Formula	Symmetry	Method	Permittivity at 633 nm (ε1)	Permittivity at 633 nm (ε2)
1H-AlCaSi	-	DFT-r2SCAN	6.5	7.5
Zn3La2Si6	Cmcm	DFT-r2SCAN	14	26
LaNiCu2Zn	Imm2	DFT-r2SCAN	-6.7	18
Ag2YSr	Amm2	DFT-r2SCAN	-7.8	9.1
CdHg3Te4	P-43m	r2SCAN+rVV10	15	11
Ni2RhSn4	R-3m	DFT-r2SCAN	2.6	18
SnPdSb	P21/c	DFT-r2SCAN	0.70	32
AuMn	P4/mmm	DFT-r2SCAN	-1.2	12
RuHoB2	Pnma	DFT-r2SCAN	8.4	23
Pd5HfMg4	P4/mmm	DFT-r2SCAN	-8.7	9.2
PdLaGeP	P4/nmm	DFT-r2SCAN	11	7.4
Al4Ta2Sc	I4/mmm	DFT-r2SCAN	5.6	18
Sn3Ir4ScSr2	P-4m2	DFT-r2SCAN	0.68	15
Al2Pt4ZrHf	P-6m2	DFT-r2SCAN	7.5	12
Rh2NiGe	Fmmm	DFT-r2SCAN	-1.0	30
SnAg2BaSb2	P-3m1	r2SCAN+rVV10	2.9	30